Computed values

PBEsol+SOC run on AgEuTeF (space group P4/nmm) finished: highest spin moment of any atom = 6.603 μ_B, magnitude of the largest atomic orbital magnetic moment = 0.094 μ_B
r²SCAN run on molybdenum sulfide MoS2 (space group P63mc) finished: N(E) within ~0.2 eV of E_F = 0.388 states/eV per atom
GGA-PBEsol run on intermetallic Sc4CoCu3 (space group P4/mmm) (remark: doubtful) finished: magnetic moment per atom = 0.04 μB/atom
vdW-DF-C09 run on magnesium lead mercury telluride Mg2PbHg2Te5 (space group R3m) (remark: doubtful: it includes the strain energy of another functional's geometry) finished: formation enthalpy = -0.38 eV/atom